Computed values

According to DFT-r2SCAN, GaIrCaBa (R3m) has a resistivity at 300 K of 93.3 μΩ cm. According to DFT-r2SCAN, Mo3Nb2 (I4/mmm) has a resistivity at 300 K of 5.3 μΩ cm.